Simulation summary

According to r2SCAN+rVV10//rev-vdW-DF2, surface-bound (CH$_{3}$)$_{3}$CN on the (111) facet of molybdenum (1.55 nm² surface supercell) (remark: not checked against measurements; a forced packing, past saturation) has an average formation energy per adsorbate at a coverage of 5.8 nm⁻², relative to gas-phase CH$_{4}$, NH$_{3}$ and H$_{2}$ of 3.65 eV.